magnesium metasilicate post-perovskite, Re_Mg center, 25% Re | HSE06 (remark: doubtful: the result may have an error that comes from the set-up or the analysis) | mean distance from the doped site to its 8 nearest neighbours 2.302 Å
trigonal Hf3TiSe8 (space group No. 164), As_Se center (site 3 of 4), 1 in 24 | rVV10 | density of states within about 0.4 eV of the Fermi level 0.177 states/eV per atom
chromium gallium carbide MAX phase, B_C center, 12.5% B | HSE06 | density of states within about 0.4 eV of the Fermi level 0.323 states/eV per atom
monoclinic calcium hexafluorotitanate (space group No. 12) | PBEsol | formation energy -3.7 eV per atom
CoSb2O3Br2 (space group P-1) | rVV10 (remark: not the ground state) | volume 21 Å³ per atom
cubic Ti2CrIr (110) (space group No. 225), 8.6 Å film | r²SCAN | magnetic moment 0.5 μB per atom
monoclinic Ca2MoO5 (100) (space group No. 5), 8.6 Å film | LAK | electron affinity 2.2 eV
Ca2PdAu (space group Fm-3m), (110) surface, 12.5 Å film | r²SCAN+SOC (remark: doubtful) | density of states within about 0.2 eV of the Fermi level 0.530 states/eV per atom